DFT results

Within rev-vdW-DF2, a neutral bismuth vacancy in hexagonal Ba-Ag-Bi compound BaAgBi [P6̄m2, hexagonal] (vs. pure elements, 24 atoms/cell) (remark: doubtful: it includes the strain energy of another functional's geometry) is found to have a formation energy of 2.3 eV.

Within optB88-vdW, the (110) face of tetragonal Mg-Sc-Au compound MgSc₃Au₂ [P4/mmm, tetragonal] (9.7 Å thin film) is found to have a density of states within about 0.2 eV of the Fermi level of 1.077 states/eV per atom.

Substitutional phosphorus on the nitrogen site (4-fold site) in tetragonal hafnium nitride Hf₄N₅ [I4/m, tetragonal] (1/20 substitution) was studied in r2SCAN (remark: doubtful), where its substitution energy equals 2.4 eV.

Substitutional nitrogen on the oxygen site in cubic lanthanum aluminum oxide La₃AlO [Pm3̄m, cubic] (1/8 substitution) was studied in optB86b-vdW, where its density of states within about 0.4 eV of the Fermi level equals 0.684 states/eV per atom.

Within r2SCAN, monoclinic Hf-Au-Hg compound HfAu₄Hg [C2/m, monoclinic] (remark: doubtful: it relaxed to a cell whose proportions differ from the given one's by over 8%) is found to have a formation energy of -0.3 eV/atom.

Within PBEsol+DMFT, substitutional niobium on the cobalt site in CsCl-type cobalt monosilicide (Nb doping level: 12.5%) is found to have a largest lasting moment of a d shell in the paramagnet of 0.253 μB and a largest instantaneous moment of a d shell of 1.687 μB.

Within WC, rhombohedral Sr-Au compound SrAu₃ [R3̄m, rhombohedral] is found to have a density of states within about 0.2 eV of the Fermi level of 0.326 states/eV per atom and a mean Fermi velocity of 8.031 10⁵ m/s.

Within r2SCAN, triclinic chromium nickel sulfide Cr₅NiS₈ [P1̄, triclinic] (remark: not the ground state) is found to have a density of states within about 0.4 eV of the Fermi level of 0.287 states/eV per atom, a spin polarisation near the Fermi level of 0.91 % and a largest spin moment on one atom of 3.140 μB.

Within HSE06, Sc3S2 [R-3m] is found to have a density of states within about 0.2 eV of the Fermi level of 0.594 states/eV per atom.

Within r²SCAN+D3(BJ)-ATM, the (100) face of tetragonal Nb-Rh-Zn compound NbRh₂Zn [I4/mmm, tetragonal] (4.0 Å thin film) is found to have a surface energy of 2.5 J/m2.

Within r²SCAN-L, 1T'-TaTe2 [C2/m] is found to have a density of states within about 0.4 eV of the Fermi level of 0.408 states/eV per atom.

A neutral copper antisite on the scandium site (next to 2 Cu) in monoclinic Sc-Cu compound Sc₅Cu₂ [C2/c, monoclinic] (supercell size: 28 atoms) was studied in OFR2, where its density of states within about 0.4 eV of the Fermi level equals 0.980 states/eV per atom.